BaSe2 (C2/c), (111) surface, ending in Se over Ba, Se and Se, from the bulk band edges by HSE06 → electron affinity 3.4 eV
Y2CuO4 (Cmce), (111) surface, ending in O over 2 Cu, from the bulk band edges by r2SCAN → electron affinity 5.0 eV